According to r²SCAN, Y2FeIr3 in No. 166 has a V/N of 17.5 Å3/atom.
According to r²SCAN, Nb2Cr3Ru in No. 194 has a V/N of 14.5 Å3/atom.
At the r²SCAN level, Ba2Ag2Al in No. 15 shows a V/N of 30.4 Å3/atom.
At the r²SCAN level, Na2PbUO6 in No. 146 shows a V/N of 13.8 Å3/atom.